DFT results

amorphous SiO₂ with 4.1 OH/nm², MoO2Cl2 adsorbed on a full inhibitor layer of (3-aminopropyl)triethoxysilane (bound by APTES + H* → SiC7H18NO2* + C2H6O; 1.4 per nm²), less one molecule per cell,, 1.45 nm² cell / transition-state theory on optB88-vdW//r2SCAN+rVV10 (remark: not checked against measurements; one patch of a glass that a learned potential made; the slab has a lower form; with estimated vibrations) / Arrhenius activation energy for molecular desorption (400 °C) 1.16 eV / log10 of the first-order rate constant for molecular desorption in s⁻¹ at 250 °C 6.7 / log10 of the first-order rate constant for molecular desorption in s⁻¹ at 400 °C 9.3 / log10 of the first-order rate constant for molecular desorption in s⁻¹ at 550 °C 10.8